Calculations on In2S (space group P63/mmc) with DFT-r2SCAN yield a net magnetization of 0.0 μB/atom.

With DFT-r2SCAN, we obtain for PrAgSe2 (space group P21/c) (remark: 4f moments left out) a net magnetization of 0.0 μB/atom.

With DFT-r2SCAN, we obtain for RbCuHfSeS2 (space group Cmcm) a net magnetization of 0.0 μB/atom.

Calculations on Sr6Ga2As2Se5 (space group R-3m) with r2SCAN+rVV10 yield a net magnetization of 0.0 μB/atom.

With r2SCAN+U, we obtain for Ba$_2$Ti$_{13}$O$_{22}$ (space group Cc, no. 9) a net magnetization of 0.0 μB/atom.

Calculations on CdF$_2$·2H$_2$O (space group I$\bar{4}$m2, no. 119) with r2SCAN+D4 yield a net magnetization of 0.0 μB/atom.

With DFT-HSE06, we obtain for Cu$_3$Mg$_5$CoO$_9$ (space group P$\bar{1}$, no. 2) a net magnetization of 0.0 μB/atom.

With r2SCAN+rVV10, we obtain for IrPtB (space group Pnma, no. 62) a net magnetization of 0.0 μB/atom.

Calculations on V$_2$O (space group P2$_1$/c, no. 14) with DFT-r2SCAN yield a net magnetization of 0.0 μB/atom.

Calculations on CsWNSe$_2$ (space group Pbcm, no. 57) with r2SCAN+rVV10 yield a net magnetization of 0.0 μB/atom.

Calculations on ScHfTi$_2$N$_4$ (space group R$\bar{3}$m, no. 166) with DFT-r2SCAN yield a net magnetization of 0.0 μB/atom.

Calculations on KBaHfWO$_6$ (space group F$\bar{4}$3m, no. 216) with DFT-r2SCAN yield a net magnetization of 0.0 μB/atom.